C40 vanadium disilicide, (11-20) face, 9.8 Å film by rev-vdW-DF2 → DOS within ~0.2 eV of E_F 0.692 states/eV per atom
CuTiZr in No. 129, (100) face, 4.6 Å film by HSE06 → DOS within ~0.2 eV of E_F 0.926 states/eV per atom